First-principles data

When Sr<sub>2</sub>V<sub>3</sub>O<sub>8</sub> (C2/m) is calculated with Boltzmann equation in r2SCAN+U, the mean relative phonon linewidth at room temperature (r2SCAN+U) is 8.6 %. We ran Boltzmann equation in r2SCAN+U on pyrochlore Lu<sub>2</sub>V<sub>2</sub>O<sub>7</sub> and found that its mean relative phonon linewidth at room temperature (r2SCAN+U) is 13.3 %. We ran Boltzmann equation in r2SCAN+U on Gd<sub>3</sub>CuO<sub>6</sub> (P-1) (temperature: 300) and found that its mean relative phonon linewidth at room temperature (r2SCAN+U) is 2.8 % and its coherence fraction κ<sub>C</sub>/κ<sub>L</sub> at room temperature (r2SCAN+U, BTE) is 13.85 %. When Cs<sub>2</sub>NiO<sub>2</sub> (I4/mmm) is calculated with Boltzmann equation in r2SCAN+U, the mean relative phonon linewidth at room temperature (r2SCAN+U) is 11.5 %. When Ba<sub>2</sub>CaCoNb<sub>2</sub>F<sub>14</sub> (C2/c) is calculated with Boltzmann equation in r2SCAN+U, the mean relative phonon linewidth at room temperature (r2SCAN+U) is 9.6 %. When Cu<sub>2</sub>CoSiO<sub>5</sub> (C2/c) (temperature: 300) is calculated with Boltzmann equation in r2SCAN+U, the mean relative phonon linewidth at room temperature (r2SCAN+U) is 4.5 % and the coherence fraction κ<sub>C</sub>/κ<sub>L</sub> at room temperature (r2SCAN+U, BTE) is 24.98 %. We ran Boltzmann equation in r2SCAN+U on Cu<sub>5</sub>O<sub>2</sub>(PO<sub>4</sub>)<sub>2</sub> (P-1) (temperature: 300) and found that its mean relative phonon linewidth at room temperature (r2SCAN+U) is 5.8 % and its off-diagonal share of the phonon thermal conductivity at room temperature (Hubbard-corrected r2SCAN) is 32.16 %. We ran Boltzmann equation in r2SCAN+U on zinc-blende cobalt(II) oxide and found that its mean relative phonon linewidth at room temperature (r2SCAN+U) is 0.4 %. When LaMoO3 (Pnma) (temperature: 300) is calculated with Boltzmann equation in r2SCAN+U, the mean relative phonon linewidth at room temperature (r2SCAN+U) is 2.2 % and the coherence fraction κ<sub>C</sub>/κ<sub>L</sub> at room temperature (r2SCAN+U, BTE) is 7.12 %.